Formula	Space group	System	Method	Result
rhombohedral Mg4ZnSe5	R-3m	-	r2SCAN	density 4.593 g/cm³; mean distance to the nearest neighbour 2.714 Å; lattice constant a 3.849 Å; lattice constant c 47.12 Å; mean distance from the Se site to its 6 nearest neighbours 2.721 Å
cubic AgIn2AlF6	Fm-3m	-	rMS-RPBEl	volume 16.4 Å³/atom
tetragonal Ta4Cr3	I4/mmm	fixed Ta4Mo3 cell	r2SCAN	density of states within about 0.2 eV of the Fermi level 1.350 states/eV per atom
ZrTiVS6	P3m1	-	r2SCAN+D3(BJ)	density of states within about 0.2 eV of the Fermi level 0.190 states/eV per atom; spin polarisation near the Fermi level 85.19 %; largest spin moment on one atom 1.245 μB
TiSnS2Se2	Pm	at 4 GPa	r2SCAN	calculated band gap 0.00 eV
Ga5P2As3	Imm2	-	PET-OMat-S+D3(BJ) (machine-learned potential)	bulk modulus 73 GPa
tetragonal calcium thioaluminate (CaAl2S4)	P-42m	-	PBEsol+D3(BJ)	mean electron effective mass 0.47 m_e
tetragonal BaFeRhP2	I-4m2	+0.5% axial strain in the [001] direction	r2SCAN	density of states within about 0.2 eV of the Fermi level 0.365 states/eV per atom